Calculated properties

When tetragonal AsGaIn$_4$Sb$_4$ (I$\bar{4}$m2) is calculated with GGA-PBEsol, the ΔE$_f$ is -0.1 eV per atom.
We ran r²SCAN on a (010) slab of orthorhombic AsFe$_5$ (Cmmm) (t$_{film}$ = 11.8 Å) and found that its total magnetic moment per atom is 2.3 μB per atom.
We ran r²SCAN on tetragonal Co$_2$MgP$_2$ (I4/mmm) and found that its unit-cell parameter a is 3.725 Å and its c lattice constant is 9.023 Å.
We ran PET-OMat-S (machine-learned potential) on tetragonal HfSi$_2$Ta$_2$Zr (I4mm) and found that its volume per atom is 18 Å^3/atom.
We ran r²SCAN on a (10$\bar{1}$0) slab of trigonal Ga$_2$Mn$_2$Si (P$\bar{3}$m1) (t$_{film}$ = 10.4 Å) and found that its density of states N(E) averaged over approximately E$_F$ ± 0.2 eV is 0.485 states/eV per atom, its spin polarization P close to the Fermi level is -25.98 % and its maximum site-projected spin moment is 3.701 μ_B.
We ran r²SCAN on Hf substituting for Lu in LuPtAl (Pnma) (1 in 8) and found that its ΔE$_{sub}$ is 0.7 eV.
When monoclinic Pt$_8$Sb (C2/m) is calculated with HSE06, the volume per atom is 16 Å^3/atom.
When a (100) slab of tetragonal MgNi$_2$Si$_2$ (I4/mmm) (t$_{film}$ = 11.4 Å) is calculated with LDA (remark: doubtful: it includes the strain energy of another functional's geometry), the surface formation energy is 1.6 J m-2.
When monoclinic Bi$_2$S$_3$Sb$_6$Te$_9$ (Pm) is calculated with GGA-PBEsol, the nearest-neighbor distance averaged over S atoms is 2.588 Å and the nearest-neighbor distance averaged over Te atoms is 2.940 Å.
We ran PET-MAD-S 1.6 (machine-learned potential) on a neutral missing Ir atom (VIr) in cubic Ir$_2$ZnZr (Fm$\bar{3}$m) (32-atom supercell, elemental reference states) and found that its formation energy is 0.7 eV.
When cubic O$_6$SnSr$_2$Ti (Fm$\bar{3}$m) is calculated with WC, the calculated E$_{gap}$ is 3.1 eV.
When the (001) surface of Ni2GeSi (P21/m) (17.0 Å film) is calculated with r²SCAN, the surface formation energy is 1.5 J m-2.
We ran GGA-PBEsol on a (010) slab of monoclinic Sb$_6$Sc$_5$Zr (C2/m) (t$_{film}$ = 18.4 Å) and found that its work function Φ is 4.0 eV.
When a sheet of AuGaTe2 (Ibam) (2 layers) is calculated with r²SCAN+D3(BJ), the directionally averaged hole effective mass (harmonic mean) is 0.235 m_e.
When the (101) surface of Mg5Y (P4/mmm) (6.7 Å film) is calculated with r²SCAN (remark: doubtful), the density of states N(E) averaged over approximately E$_F$ ± 0.2 eV is 0.863 states/eV per atom.
When a (11$\bar{2}$0) slab of rhombohedral C$_3$Hf$_2$NTi$_2$ (R$\bar{3}$m) (t$_{film}$ = 4.7 Å) is calculated with r²SCAN, the surface formation energy is 3.7 J m-2.
We ran HSE06 on a neutral missing Zn atom (VZn) (site 1 of 2) in orthorhombic CdHg$_4$Te$_8$Zn$_3$ (Cmm2) (supercell size: 32 atoms) and found that its calculated largest spacing between adjacent energy levels near the Fermi level is 0.867 eV and its calculated gap between the highest occupied and lowest unoccupied levels is 0.000 eV.
We ran HSE06 on P substituting for O (PO) in α-lead dioxide (Pbcn) (substitution level 1/16) and found that its calculated largest spacing between adjacent energy levels near the Fermi level is 0.290 eV and its calculated gap between the highest occupied and lowest unoccupied levels is 0.000 eV. In the lab, undoped PbO2 (β, P42/mnm) shows an optical gap of 1.7 eV.
We ran EAM (force field) on orthorhombic Co$_6$NiTi$_5$ (Immm) (remark: doubtful: it relaxed to a cell whose proportions differ from the given one's by over 8%) and found that its bulk modulus K is 142 GPa.
When the (010) surface of Mn3Fe2Co (Cmm2) (5.9 Å film) is calculated with GGA-PBEsol (remark: doubtful), the total magnetic moment per atom is 1.3 μB per atom.
When a two-dimensional structure of monoclinic Se$_{12}$Ta$_7$ (C2/m) (2 layers thick) is calculated with rVV10, the work function Φ is 5.4 eV.
We ran GGA-PBEsol on F substituting for O (FO) (4-fold site) in monoclinic Hf$_2$NbO$_8$Sc (C2) (substitution level 1/16) and found that its ΔE$_{sub}$ is 0.3 eV.
When a (11$\bar{2}$0) slab of zinc metasilicate ilmenite (t$_{film}$ = 9.5 Å) is calculated with HSE06, the mean nearest-neighbour distance is 1.765 Å, the film thickness measured between the outermost atomic centers is 9.233 Å and the shortest nearest-neighbor distance is 1.615 Å.
When a (11$\bar{2}$0) slab of rhombohedral Ge$_4$S$_2$SnTe$_3$ (R3m) (t$_{film}$ = 4.1 Å) is calculated with SOGGA, the conduction band minimum below the vacuum level is 3.9 eV.